r2SCAN gives a Zn atom (bonded to 5 O at 1.99 to 2.23 Å) in amorphous oxide with a metal composition of In:Ga:Zn = 2:3:1 (sample 7, generated by quenching, no defect introduced) (remark: such values missed their lab check; a learned potential made the glass) a ⁶⁷Zn NMR quadrupolar coupling parameter C_Q of 11.0 MHz and a quadrupolar asymmetry of 0.76.
LDA on r2SCAN+rVV10 geometries predicts that a free-standing (010) film of 6 cation layers cut from antipolar orthorhombic (Pbca) Hf0.5Zr0.5O2 (indexed on a 10.0 × 5.2 × 5.1 Å cell, Hf and Zr in alternate planes, at -3% biaxial strain, bare) (remark: not checked against measurements) has an unsigned vacuum potential jump ΔV<sub>vac</sub> between opposite faces of 0.01 eV.
RPBE on rescaled r2SCAN geometries predicts that one sulfur atom captured by a single vacancy in cubic Pt (space group Fm-3m) (S coordinated by 8 Pt, vacancy formation energy included, S referenced to gas-phase S<sub>2</sub>) (remark: not checked against measurements; run without spin, though r2SCAN would give the crystal moments) has an energy of solution ΔE<sub>sol</sub> (ZPE not included) of 0.69 eV and a solution energy including r2SCAN zero-point energy of 0.72 eV.
r2SCAN gives Pd<sub>i</sub> migration in orthorhombic MoN (space group Pnma) (setting with b shortest and a longest) a palladium Bader net charge in the minimum-energy state of -0.71 e, a magnetic moment of the palladium atom in the minimum-energy configuration of 0 μB, a defect-induced volume change upon relaxation, lowest-energy state of 22.7 Å3, a nearest palladium-molybdenum separation in the lowest-energy state of 2.40 Å and a nearest palladium-nitrogen separation in the lowest-energy state of 2.68 Å.
r2SCAN gives a missing Zn atom in zincblende ZnS (spin state with total moment 0 μB for defect charge 0 and 1 μB for defect charge -1) (remark: the spin is unsure; one charge is never the lowest (negative U); one vibration describes it poorly; less sure for a partly filled level; from an extrapolated curve; such values missed their lab check) a Huang–Rhys factor in charge state 0, starting from the geometry of charge state -1 of 35.
PBEsol on r2SCAN geometries predicts that the recoil ejection of F from the surface of initially bare Ge(100), with buckled dimers (p(2×2)), then modified (added F: 15.6 per nm²) (kick along the outward normal to the F atom, which has 1 F-Ge bond to the surface and is outermost, 1.28 nm² cell at 0 K) (remark: the same calculation in r2SCAN missed its lab check on differences between elements' cohesive energies) has a single-point removal energy of neutral F with no geometry optimization of 5.28 eV.
optB88-vdW//rev-vdW-DF2 predicts that the reaction Ti(N(CH3)2)2Cl2* + SiCl3* → Ti(N(CH3)2)2Cl* + SiCl4* on Si-terminated C49-TiSi2(021) (axes a < c < b) (remark: the same calculation in rev-vdW-DF2 missed its lab check; further bonds break past the saddle) has an activation energy relative to the separately adsorbed reactants of 1.18 eV.
HSE06-D3(BJ)//r2SCAN+rVV10 gives the reaction O-SiH3* + glycol → O-SiH2(OCH2CH2OH)* + H2 (co-reactant's ligand exchange; following O-H* + SiH3(NiPr2) → O-SiH3* + HNiPr2; the grafted Si is bonded to one O of the surface) on hydroxylated α-cristobalite SiO<sub>2</sub>(101) (single silanols, 4.9 OH/nm²) (computational cell spanning 1.63 nm^2) (remark: not checked against measurements) a reactant adsorption energy (negative if bound) of -0.98 eV, an energy of reaction ΔE<sub>r</sub> (reactants and products both separated) of -1.39 eV, an E(separated products) − E(separated reactants) at the best site found of -1.50 eV, a reaction energy ΔE<sub>r</sub> before product desorption, referenced to the separated reactants of -1.45 eV and a desorption energy of the gas-phase product of 0.06 eV.
r2SCAN gives an O atom (bonded to 3 In and 1 Ga; 3.78 Å from the defect) at an O vacancy holding two H (charge 0; as two H on metals; the missing O was bonded to 1 In and 2 Ga; nearest metals Ga at 2.0 Å, Ga at 2.1 Å, In at 2.4 Å, In at 2.9 Å and Ga at 3.6 Å) in amorphous In-Ga oxide (In:Ga = 2:1) (remark: such values missed their lab check; a learned potential made the glass) a nuclear quadrupole coupling constant C_Q of ¹⁷O of -2.80 MHz and a quadrupolar asymmetry of 0.42.
rev-vdW-DF2 predicts that SiH3 adsorbed on Si-terminated TaSi2(10-12) precovered with 11.8 Si per nm² (1.53 nm² cell) (remark: this method missed its lab check on clean surfaces) has an E<sub>form</sub> using SiH<sub>4</sub> gas and H<sub>2</sub> gas as references of -0.83 eV and an adsorption energy relative to that on the clean surface (positive = destabilized) of 0.06 eV.
transition-state theory with Eckart tunneling on ωB97M-V//ωB97X-D3(BJ) gives the gas-phase proton-transfer reaction Al(CH<sub>3</sub>)<sub>2</sub>Cl + HBr → Al(CH<sub>3</sub>)<sub>2</sub>Br + HCl (remark: this method missed its lab check on rates; overstated, as the saddle lies below the reactants) a log₁₀ of the second-order rate constant (cm³ molecule⁻¹ s⁻¹) in the infinite-pressure limit at 100 °C of -12.8, a log₁₀ of the second-order rate constant (cm³ molecule⁻¹ s⁻¹) in the infinite-pressure limit at 200 °C of -12.9, a log₁₀ of the second-order rate constant (cm³ molecule⁻¹ s⁻¹) in the infinite-pressure limit at 300 °C of -12.9 and a log₁₀ of the second-order rate constant (cm³ molecule⁻¹ s⁻¹) in the infinite-pressure limit at 400 °C of -12.9.
HSE06 predicts that W substituting for Pb in rocksalt PbSe (space group Fm-3m) (remark: a further charge may be stable; this method missed its lab check) has a lowest value of q among the stable charge states of 0.00 e.